DFT results

compound; system; method; remark; enthalpy minus the summed enthalpies of the isolated reactants, all at 298 K [kJ mol⁻¹]
post-reactive complex for Pt(CH2CHCH2)2 + Si2H6 → PtH(CH2CHCH2) + CH2CHCH2SiH2SiH3 (ligand exchange, gas phase); singlet state; ωB97M-V//ωB97X-D3(BJ); not checked against measurements; -102.7